Computed values

Crystal, Case, Theory, Remark, Result
"ZnEt2 adsorbed on Ge(100)-(2×1), with one OH and one H on each dimer, and every OH on the same side of the row", "coverage 0.78 per nm², intact", r2SCAN+rVV10, "at best metastable, as a reacted form is lower in r2SCAN+rVV10", shortest Zn_ads–O_surf bond distance 2.25 angstrom; largest change in zinc-carbon bond length on adsorption 0.024 angstrom
"ZnMe2 adsorbed on hydroxylated bixbyite In2O3(111), with 3.4 bridging OH per nm²", "coverage 0.56 per nm², intact", r2SCAN+rVV10, "at best metastable, as a reacted form is lower in r2SCAN+rVV10", shortest Zn_ads–O_surf bond distance 2.13 angstrom; largest change in zinc-carbon bond length on adsorption 0.072 angstrom
ZnEt2 adsorbed on bare rutile TiO2(110), "coverage 0.87 per nm², intact", r2SCAN+rVV10, "at best metastable, as a reacted form is lower in r2SCAN+rVV10", shortest Zn_ads–O_surf bond distance 2.26 angstrom; largest change in zinc-carbon bond length on adsorption 0.042 angstrom; largest change in carbon-hydrogen bond length on adsorption 0.013 angstrom